[DFT-PBEsol] SiO2(101) (α-cristobalite, 4.9 single silanols/nm²), band of the antisymmetric Si-C stretch of CH3 bonded to Si (mixed with the rock of CH3 bonded to Si; skeletal bend at Si bonded to two C, N and O; one mode per cell) at the reacting site after the step O-H* + SiMe2(NMe2)2 → O-SiMe2(NMe2)* + HNMe2, computational cell 1.6 nm² in area (remark: the product may have lower forms): mean length of the stretching bonds = 1.857 Å
[rev-vdW-DF2] adsorbate-free Si(001)-(2x1), band of the antisymmetric Si-H stretch of SiH2 bonded to Ge and Si (one mode per cell) at the reacting site after the step Si2H6(g) → Si2H5* + H* (at neighbouring atoms of two dimers in one row (bare Si and bare Ge)), computational cell 2.4 nm² in area (remark: the product may have lower forms): mean length of the stretching bonds = 1.498 Å